Calculated properties

BiInCdTe (R3m, rhombohedral) | r2SCAN | density 6.329 g/cm³ | mean distance to the nearest neighbour 2.881 Å | lattice constant a 4.711 Å | lattice constant c 23.09 Å | mean distance from the In site to its 4 nearest neighbours 2.885 Å
RuMo$_2$Ti (I4/mmm, tetragonal) | r2SCAN | density 9.377 g/cm³ | mean distance to the nearest neighbour 2.675 Å | lattice constant a 4.400 Å | lattice constant c 12.47 Å | mean distance from the Mo site to its 14 nearest neighbours 2.870 Å
Al$_3$Ru$_2$Ti (Pm, monoclinic) | PET-MAD-S 1.6 (machine-learned potential) (remark: without LO-TO splitting) | highest zone-center phonon 429 cm⁻¹
Sc5AgS8 (F-43m) | B1WC | computed band gap 2.42 eV
LuLiS$_2$ (R$\bar{3}$m, rhombohedral) | CAM-B3LYP | computed smallest direct gap 7.091 eV
PbCo$_2$LaSi (I4mm, tetragonal) | HSE06 (remark: without LO-TO splitting) | highest zone-center phonon 394 cm⁻¹
NaKH2 (R3m) | LDA (remark: without LO-TO splitting) | highest zone-center phonon 910 cm⁻¹
ordered AlTe$_{0.75}$Se$_{0.25}$At (P1, triclinic), external pressure of 2 GPa | HSE06+D3 | lowest optical phonon at the zone centre (negative if imaginary) 26.60 cm⁻¹